Computed values

[RPBE//rev-vdW-DF2] O2 adsorbed on Ru(0001) precovered with 2.0 CH2CHCHCH2 per nm², 1.02 nm² cell (remark: the same calculation in rev-vdW-DF2 missed its lab check on clean surfaces; an adsorbed state may be short-lived): adsorption energy E_ads (negative = bound) = -1.46 eV
[rev-vdW-DF2] B-precovered Mo(110) (23.2 B per nm²) with adsorbed MoOCl4, slab area 1.12 × 10⁻¹⁴ cm² per cell (remark: this method missed its lab check on clean surfaces; an adsorbed state may be short-lived): adsorption energy E_ads (negative = bound) = -2.01 eV
[r2SCAN+rVV10] SiMe3Cl adsorbed on bare NiSi(010), in the setting Pnma, whose b is the shortest axis, non-dissociative adsorption, θ = 0.89 nm⁻² (remark: not checked against measurements; the thin slab distorts; the surface is metastable, as it has a lower form; at best metastable, as a reacted form is lower in r2SCAN+rVV10): adsorption energy (negative if bound) = -0.70 eV
[r2SCAN+rVV10] HfF4 adsorbed on β-Si3N4(0001) with 6.0 NH2 and 6.0 NH per nm², coverage 0.67 per nm², intact (remark: not checked against measurements): adsorption energy (negative if bound) = -1.62 eV
[vdW-DF2] SiCl4 adsorbed at the bare (110) facet of RuAl, non-dissociative adsorption, θ = 1.00 nm⁻² (remark: the same calculation in r2SCAN+rVV10 missed its lab check; at best metastable, as a reacted form is lower in r2SCAN+rVV10): adsorption energy (negative if bound) = -0.45 eV
[rev-vdW-DF2] SiMe3(NMe2) adsorbed on bare RuO2(110), non-dissociative adsorption, θ = 0.85 nm⁻² (remark: the same calculation in r2SCAN+rVV10 missed its lab check; at best metastable, as a reacted form is lower in r2SCAN+rVV10): adsorption energy (negative if bound) = -1.63 eV
[ωB97M-V//r2SCAN+rVV10] NH3 on fluorinated wurtzite ZnO(10-10) with 11.9 F/nm², non-dissociative adsorption, θ = 0.75 nm⁻² (remark: not checked against measurements; the surface is metastable, as it has a lower form; a bond of the surface opens): adsorption energy (negative if bound) = -1.34 eV
[RPA@PBEsol//r2SCAN+rVV10] GaMe3 adsorbed on fluorinated α-Al2O3(0001), with 15.3 bridging F per nm², coverage 0.73 per nm², intact (remark: not checked against measurements): adsorption energy (negative if bound) = -0.24 eV
[rev-vdW-DF2] NH3 on θ-TaN(0001) capped by one full layer of NH standing in for the next N layer, non-dissociative adsorption, θ = 1.12 nm⁻² (remark: not checked against measurements; an idealized termination): adsorption energy (negative if bound) = -0.19 eV
[rev-vdW-DF2] W(CO)6 adsorbed on bare W(110), coverage 0.88 per nm², intact (remark: the same calculation in r2SCAN+rVV10 missed its lab check; partly dissociated, with a bond stretched by over 18%; at best metastable, as a reacted form is lower in r2SCAN+rVV10): adsorption energy (negative if bound) = -4.84 eV
[RPBE-D3//r2SCAN+rVV10] MoCl5/m-HfO2(-111) (clean surface), non-dissociative adsorption, θ = 0.76 nm⁻² (remark: not checked against measurements; at best metastable, as a reacted form is lower in r2SCAN+rVV10): adsorption energy (negative if bound) = -2.89 eV
[r2SCAN+rVV10] Ta(NtBu)(NEt2)3 adsorbed on bare Ge(100), with buckled dimers (p(2×2)), non-dissociative adsorption, θ = 0.39 nm⁻² (remark: this method missed its lab check): adsorption energy (negative if bound) = -1.96 eV